Simulation summary

When K2Fe4O7 in P-31m (gap: HSE06, wavelength: 248, thickness: 500) is calculated with r2SCAN+U, the calculated Kane energy at the minimum direct band gap is 0.00 eV.
We ran DFT (r2SCAN) on Zn3TeS2 in Imm2, orthorhombic and found that its shear modulus is 32 GPa and its Young's modulus is 82 GPa.